{"formula": "CH3CHCH2 adsorbed on Sc/Si-terminated ScSi(010) (axes c < a < b)", "xc": "rev-vdW-DF2", "remark": "this method missed its lab check", "binding energy to the surface (negative if bound) [eV]": -0.81, "E_f (vs. CH4(g), H2(g)) [eV]": 2.02}
{"formula": "zinc-blende cadmium sulfide", "sg": "F-43m", "case": "Rh on the Cd site", "xc": "DD-RSH-CAM", "ZPL position for electron capture by a center of charge +1 [eV]": 2.26, "Franck–Condon shift for electron capture at charge +1 [eV]": 0.52, "average phonon energy ⟨ħω⟩ for electron trapping at a defect of charge +1 [meV]": 35, "lower-bound estimate of the Huang–Rhys parameter S for electron trapping in charge state +1": 14.8, "classical barrier height Eb for radiationless electron capture at defect charge +1 [eV]": 1.45, "emission maximum assuming radiative electron capture by a center of charge +1 [eV]": 1.74}